r2SCAN predicts that an O atom (bonded to 1 Ga and 2 Zn; to 1 Ga and 3 Zn without the defect; 1.83 Å from the defect) at interstitial H (charge +1; as a hydroxyl; nearest metals Ga at 2.3 Å, Zn at 2.4 Å, Zn at 2.5 Å, Zn at 2.5 Å and Ga at 2.9 Å) in amorphous InGaZnO4 of low density (5.53 g/cm³) (remark: not checked against measurements; a learned potential made the glass; without the cell's charged background, about 0.2 eV higher per unit of positive charge; with the core hole its sign may differ) has an initial-state O 1s core-level shift (CLS) from the mean O binding energy in the defect-free film of -0.27 eV and an O 1s binding energy shift without final-state effects, relative to the same atom in the absence of the defect of -0.63 eV. r2SCAN predicts that an O atom (bonded to 3 In; 3.33 Å from the defect) at interstitial H (charge +1; as a hydroxyl; nearest metals Ga at 2.5 Å, In at 2.6 Å, In at 2.9 Å, In at 3.0 Å and In at 3.1 Å) in amorphous In-Ga oxide (In:Ga = 3:1) (remark: not checked against measurements; a learned potential made the glass; without the cell's charged background, about 0.2 eV higher per unit of positive charge; with the core hole its sign may differ) has an initial-state O 1s core-level shift (CLS) from the mean O binding energy in the defect-free film of -0.13 eV and an O 1s binding energy shift without final-state effects, relative to the same atom in the absence of the defect of 0.16 eV. r2SCAN gives an O atom (bonded to 2 In, 1 Ga and 1 Zn; 3.99 Å from the defect) at an O vacancy with one H 3.9 Å away (charge +1; as H on metal; the missing O was bonded to 1 In and 3 Zn; the metals nearest to the vacant site are Zn at 2.0 Å, Zn at 2.1 Å, Zn at 2.4 Å, In at 2.5 Å and In at 3.0 Å) in amorphous In-Ga-Zn oxide (In:Ga:Zn = 3:1:1) (remark: not checked against measurements; a learned potential made the glass; without the cell's charged background, about 0.2 eV higher per unit of positive charge; with the core hole its sign may differ) an initial-state O 1s core-level shift (CLS) from the mean O binding energy in the defect-free film of 0.68 eV and an O 1s binding energy shift without final-state effects, relative to the same atom in the absence of the defect of 0.50 eV. r2SCAN predicts that an O atom (bonded to 3 Ga; 2.88 Å from the defect) at an O vacancy (charge 0; the missing O was bonded to 1 Ga and 3 Zn; nearest metals Ga at 1.4 Å, Zn at 2.0 Å, Zn at 2.4 Å, Zn at 2.5 Å and Ga at 3.4 Å) in amorphous Ga-Zn oxide (Ga:Zn = 1:2) (remark: not checked against measurements; a learned potential made the glass; includes a lasting rearrangement of the glass; with the core hole its sign may differ) has an initial-state O 1s core-level shift (CLS) from the mean O binding energy in the defect-free film of 0.30 eV and an O 1s binding energy shift without final-state effects, relative to the same atom in the absence of the defect of -0.56 eV. r2SCAN predicts that an O atom (bonded to 2 In and 2 Zn; 2.43 Å from the defect) at an O vacancy holding one H (charge -1; as H on metal; the missing O was bonded to 3 In and 1 Zn; nearest metals In at 2.0 Å, In at 2.0 Å, Zn at 2.3 Å, In at 2.7 Å and Zn at 3.2 Å) in amorphous indium gallium zinc oxide with an atomic ratio of In:Ga:Zn = 4:2:3 (remark: not checked against measurements; a learned potential made the glass; it may ionize in a larger cell; metals trap two of the electrons, and in HSE06 such forms are almost never as stable as charge +1; without the cell's charged background, about 0.2 eV higher per unit of positive charge; with the core hole its sign may differ) has an initial-state O 1s core-level shift (CLS) from the mean O binding energy in the defect-free film of -0.59 eV and an O 1s binding energy shift without final-state effects, relative to the same atom in the absence of the defect of -0.08 eV. r2SCAN predicts that an O atom (bonded to 2 Ga and 1 Zn; 2.84 Å from the defect) at an O vacancy (charge 0; the missing O was bonded to 3 Ga; nearest metals Ga at 1.5 Å, Ga at 1.6 Å, Ga at 2.3 Å, Ga at 3.4 Å and Ga at 3.4 Å) in amorphous gallium-zinc oxide (5:1 Ga:Zn) (remark: not checked against measurements; a learned potential made the glass; with the core hole its sign may differ) has an initial-state O 1s core-level shift (CLS) from the mean O binding energy in the defect-free film of -0.11 eV and an O 1s binding energy shift without final-state effects, relative to the same atom in the absence of the defect of -0.28 eV. r2SCAN gives an O atom (bonded to 4 In; 2.59 Å from the defect) at an O vacancy with one H 4.4 Å away (charge -1; as H on metal; the missing O was bonded to 2 In and 2 Zn; the metals nearest to the vacant site are In at 1.8 Å, In at 2.0 Å, Zn at 2.2 Å, Zn at 3.2 Å and In at 3.5 Å) in amorphous In-Zn oxide (In:Zn = 2:1) (remark: not checked against measurements; a learned potential made the glass; the structure isn't a minimum in HSE06; it may ionize in a larger cell; metals trap two of the electrons, and in HSE06 such forms are almost never as stable as charge +1; without the cell's charged background, about 0.2 eV higher per unit of positive charge; with the core hole its sign may differ) an initial-state O 1s core-level shift (CLS) from the mean O binding energy in the defect-free film of -0.34 eV and an O 1s binding energy shift without final-state effects, relative to the same atom in the absence of the defect of -0.13 eV. r2SCAN gives an O atom (of a hydroxyl; neighbours Ga at 1.92 Å (which has 5 O), In at 2.12 Å (5 O); H at 0.968 Å; 0.97 Å from the defect) at an O vacancy holding two H (charge +2; as one H on metal and a hydroxyl; the missing O was bonded to 3 Ga; nearest metals Ga at 1.9 Å, Ga at 1.9 Å, Ga at 3.1 Å, Ga at 3.8 Å and Ga at 3.9 Å) in amorphous indium-gallium oxide (1:5 In:Ga) (remark: not checked against measurements; a learned potential made the glass; without the cell's charged background, about 0.2 eV higher per unit of positive charge; with the core hole its sign may differ) an initial-state O 1s core-level shift (CLS) from the mean O binding energy in the defect-free film of 1.31 eV and an O 1s binding energy shift without final-state effects, relative to the same atom in the absence of the defect of 1.79 eV. r2SCAN gives an O atom (bonded to 2 In and 1 Zn; 2.68 Å from the defect) at an O vacancy (charge +2; the missing O was bonded to 3 In and 1 Zn; nearest metals In at 2.1 Å, In at 2.4 Å, In at 2.7 Å, Zn at 2.8 Å and Zn at 3.4 Å) in amorphous In-Ga-Zn oxide (In:Ga:Zn = 2:1:3) (remark: not checked against measurements; a learned potential made the glass; includes a lasting rearrangement of the glass; without the cell's charged background, about 0.2 eV higher per unit of positive charge; with the core hole its sign may differ) an initial-state O 1s core-level shift (CLS) from the mean O binding energy in the defect-free film of 0.22 eV and an O 1s binding energy shift without final-state effects, relative to the same atom in the absence of the defect of 0.03 eV. r2SCAN predicts that an O atom (bonded to 1 In and 3 Ga; 3.07 Å from the defect) at an O vacancy holding one H (charge +1; as H on metal; the missing O was bonded to 1 In, 1 Ga and 1 Zn; nearest metals Ga at 1.9 Å, In at 2.1 Å, Zn at 2.2 Å, Ga at 3.5 Å and Zn at 3.6 Å) in amorphous indium gallium zinc oxide with an atomic ratio of In:Ga:Zn = 1:4:1 (remark: not checked against measurements; a learned potential made the glass; without the cell's charged background, about 0.2 eV higher per unit of positive charge; with the core hole its sign may differ) has an initial-state O 1s core-level shift (CLS) from the mean O binding energy in the defect-free film of 0.79 eV and an O 1s binding energy shift without final-state effects, relative to the same atom in the absence of the defect of 0.11 eV. r2SCAN gives an O atom (bonded to 2 Ga and 1 Zn; 2.54 Å from the defect) at an O vacancy with one H 3.5 Å away (charge -1; as H on metal; the missing O was bonded to 2 Ga and 1 Zn; the metals nearest to the vacant site are Ga at 1.3 Å, Ga at 1.8 Å, Zn at 2.1 Å, Ga at 3.2 Å and Ga at 3.5 Å) in amorphous Ga-Zn oxide (Ga:Zn = 2:1) (remark: not checked against measurements; a learned potential made the glass; metals trap two of the electrons; without the cell's charged background, about 0.2 eV higher per unit of positive charge; with the core hole its sign may differ) an initial-state O 1s core-level shift (CLS) from the mean O binding energy in the defect-free film of -0.27 eV and an O 1s binding energy shift without final-state effects, relative to the same atom in the absence of the defect of -0.28 eV. r2SCAN predicts that an O atom (bonded to 2 Ga and 1 Zn; 3.07 Å from the defect) at an O vacancy (charge 0; the missing O was bonded to 2 Ga and 1 Zn; nearest metals Ga at 1.2 Å, Ga at 1.7 Å, Zn at 2.7 Å, Ga at 3.1 Å and Zn at 3.3 Å) in amorphous Ga-Zn oxide (Ga:Zn = 1:1) (remark: not checked against measurements; a learned potential made the glass; with the core hole its sign may differ) has an initial-state O 1s core-level shift (CLS) from the mean O binding energy in the defect-free film of -0.27 eV and an O 1s binding energy shift without final-state effects, relative to the same atom in the absence of the defect of -0.12 eV.